{"formula": "In3AlGa2Se6", "case": "isolated sheet", "xc": "HSE06", "remark": "doubtful: it includes the strain energy of another functional's geometry", "mixing enthalpy ΔH_mix with respect to InGaSe2 and InAlSe2 in the same 2D structure [meV per atom]": -2.718}